DFT results

* C5H4CoNO3P [P21/c]: r2SCAN+rVV10 N 2p orbital occupancy per atom 3.2, occupied N 2p band center relative to the valence band maximum -5.43 eV, H 1s orbital occupancy per atom 0.6, occupied H 1s band center relative to the valence band maximum -6.66 eV, Co 3d orbital occupancy per atom 7.2, occupied Co 3d band center relative to the valence band maximum -1.99 eV
* Ca₃Pd₃Zn₂ [Cmcm, #63]: r2SCAN meta-GGA spectral extent of optical hyperbolicity 0.00 eV, average interband dielectric loss factor ε″ over the 800–2500 nm band 40
* Fr2NaYbI6 [Fm-3m]: r2SCAN+rVV10 N_5d(E_F) of Yb in states/(eV·Yb atom) 0.008, N_4f(E_F) of Yb in states/(eV·Yb atom) 2.91, N_5p(E_F) of I in states/(eV·I atom) 0.66
* Ga₉Pt₂Tb₃ [Immm, #71]: r2SCAN meta-GGA 450 nm reflectance 56 %, 550 nm reflectance 55 %, 633 nm reflectance 57 %, 650 nm reflectance 57 %
* Bi₂CaO₉P₂ [Pnma, #62]: r2SCAN meta-GGA hole mass along the b-axis 1.1 m_0, hole mass along the a-axis 12 m_0
* Br₈CoLi₃Na₃ [R3̄m, #166]: r2SCAN+U+rVV10 mean atoms-in-molecules (AIM) charge on Na 0.87 e, mean atoms-in-molecules (AIM) charge on Li 0.91 e, mean atoms-in-molecules (AIM) charge on Co 1.15 e, mean atoms-in-molecules (AIM) charge on Br -0.81 e
* AuBr₄Fe [P4̄2c, #112]: r2SCAN+U+rVV10 energy separation to the next valence band of the same spin 0.02 eV
* CaIr₂Si₂Sr [P4mm, #99]: r2SCAN meta-GGA wavelength at the reflectance minimum 410 nm, dip reflectance 30 %
* Br₅CdInSr [C2/c, #15]: r2SCAN+rVV10 occupied Br 4p band center relative to the valence band maximum -1.91 eV
* Sc3ZnN [Cmmm]: r2SCAN meta-GGA imaginary part of the interband dielectric function at 0.5 eV 37, imaginary part of the interband dielectric function at 0.75 eV 31, imaginary part of the interband dielectric function at 1 eV 23, imaginary part of the interband dielectric function at 1.25 eV 19, imaginary part of the interband dielectric function at 1.5 eV 16, imaginary part of the interband dielectric function at 2 eV 16
* Ca₁₀F₂O₂₄S₃Si₃ [P6̄, #174]: r2SCAN meta-GGA ΔH_f -2.98 eV atom⁻¹
* CrFr₂I₄ [I4/mmm, #139]: r2SCAN+U+rVV10 local magnetic moment on Cr 3.84 μ_B